[r2SCAN-D4/SMD//B3LYP-D4 with no outer waters and a literature proton hydration energy] aqueous half-reaction [Cu(C3H6NO2)(H2O)4]⁺ + e⁻ ⇌ [Cu(C3H6NO2)(H2O)] + 3 H2O, ligand, in any protonation state: L-alaninate (remark: the same calculation in ωB97M-V/SMD missed its lab check; the method's mean absolute error on like measurements is 0.26 V): standard reduction potential vs. SHE = -0.11 V
[r2SCAN-D4/SMD//B3LYP-D4 with no outer waters and a literature proton hydration energy] aqueous half-reaction [Ce(OH)3(H2O)4]⁺ + e⁻ ⇌ [Ce(OH)3(H2O)3] + H2O (remark: the same calculation in ωB97M-V/SMD missed its lab check; the method's mean absolute error on like measurements is 0.26 V; Ce's f orbital was held fixed, which can move it by several kJ/mol): standard reduction potential vs. SHE = -0.43 V
[ωB97M-V/SMD//B3LYP-D4 with 12 explicit outer waters] aqueous half-reaction [CrO2F3]⁻ + H2O + 3 H⁺ + 3 e⁻ ⇌ [CrF3(OH)(H2O)2]⁻ (remark: the method's mean absolute error on like measurements is 0.19 V): standard reduction potential vs. SHE = 1.99 V
[ωB97M-V/C-PCM//B3LYP-D4 with no outer waters and a literature proton hydration energy] aqueous half-reaction [CuI(H2O)4]⁺ + e⁻ ⇌ [CuI(H2O)3] + H2O (remark: the same calculation in ωB97M-V/SMD missed its lab check): standard reduction potential vs. SHE = 1.11 V